We ran PET-OMat-S (machine-learned potential) on HgPbSe₂ (P4̄m2, No. 115) ((110) in-plane biaxial strain of +1%) and found that its E_strained − E_unstrained is 0.413 meV per atom and its average in-plane normal stress (+ tensile, − compressive) is 0.194 GPa.
When zinc-blende AlAs (F-43m) (+0.75% biaxial strain in the (001) plane) is calculated with GFN1-xTB (tight binding), the E_strained − E_unstrained is 0.542 meV per atom and the average in-plane normal stress (+ tensile, − compressive) is 0.544 GPa.
When Li2AlIrO4 (P2/m) (+2% biaxial strain in the (100) plane, other dimensions held) is calculated with vdW-DF-cx, the E_strained − E_unstrained is 9.132 meV per atom and the average in-plane normal stress (+ tensile, − compressive) is 7.752 GPa.
When ordered Ge₀.₅Si₀.₅C (P4̄m2, No. 115) ((001) in-plane biaxial strain of +2.4%, no out-of-plane cell relaxation) is calculated with GFN1-xTB (tight binding), the E_strained − E_unstrained is 17.12 meV per atom and the average in-plane normal stress (+ tensile, − compressive) is 9.242 GPa.
We ran r2SCAN meta-GGA on CuAu-ordered Ga₀.₅Al₀.₅N ([100], [001] shear strain component = +3.38%) and found that its E_strained − E_unstrained is 6.821 meV per atom and its shear stress is 5.904 GPa.
When InAuNiSn (P3m1, No. 156) ((112̄0) in-plane biaxial strain of +1.5%) is calculated with r2SCAN meta-GGA (remark: doubtful), the E_strained − E_unstrained is 3.314 meV per atom.
We ran GGA-PBEsol on BeZn₂STe₂ (P6₃mc, No. 186) ((112̄0) in-plane biaxial strain of +3%) and found that its E_strained − E_unstrained is 15.49 meV per atom and its average in-plane normal stress (+ tensile, − compressive) is 3.502 GPa.
We ran MACE-MPA-0 (machine-learned potential) on Sn₂Si₇C (R3m, No. 160) ((0001) in-plane biaxial strain of +1.5%) and found that its E_strained − E_unstrained is 4.084 meV per atom and its average in-plane normal stress (+ tensile, − compressive) is 2.035 GPa.
We ran r²SCAN+rVV10 on silicon carbide (SiC) (P6̄m2, No. 187) (-2% strain applied along the [0001] axis) and found that its E_strained − E_unstrained is 0.628 meV per atom and its uniaxial stress (+ tensile, − compressive) is -0.665 GPa.
When LiTlZrF₆ (P312, No. 149) ((0001) in-plane biaxial strain of -1.5%) is calculated with AM05, the E_strained − E_unstrained is 1.101 meV per atom and the average in-plane normal stress (+ tensile, − compressive) is -0.708 GPa.
When Sb2O5 (Fdd2) (+2% biaxial strain in the (001) plane, other dimensions held) is calculated with PET-OMAD-S (machine-learned potential), the E_strained − E_unstrained is 5.633 meV per atom and the average in-plane normal stress (+ tensile, − compressive) is 3.087 GPa.
We ran PET-OMat-S (machine-learned potential) on Ti3AuN (Pm-3m) (+3% biaxial strain in the (001) plane, other dimensions held) and found that its E_strained − E_unstrained is 30.04 meV per atom and its average in-plane normal stress (+ tensile, − compressive) is 10.50 GPa.
When In₂AlNAs₂ (I4̄m2, No. 119) ((001) in-plane biaxial strain of -0.5%) is calculated with r2SCAN meta-GGA, the E_strained − E_unstrained is 0.413 meV per atom and the average in-plane normal stress (+ tensile, − compressive) is -0.567 GPa.
When Al2SSe2 (Cc) (-1% biaxial strain in the (010) plane) is calculated with PET-MAD-S 1.6 (machine-learned potential), the E_strained − E_unstrained is 1.212 meV per atom and the average in-plane normal stress (+ tensile, − compressive) is -0.795 GPa.
We ran GGA-PBEsol on ordered CaSe₀.₂₅Te₀.₇₅ (Cmmm, No. 65) (-3% strain applied along the [010] axis) and found that its E_strained − E_unstrained is 8.994 meV per atom and its uniaxial stress (+ tensile, − compressive) is -3.429 GPa.
We ran EAM (force field) on B20 PtAl (P213) (+0.8% biaxial strain in the (111) plane) and found that its E_strained − E_unstrained is 0.604 meV per atom and its average in-plane normal stress (+ tensile, − compressive) is 0.811 GPa.